First-principles data

## L12 titanium trialuminide (Pm-3m)
HSE06 hybrid DFT results
remark: without LO-TO splitting
highest zone-center phonon: 354 cm⁻¹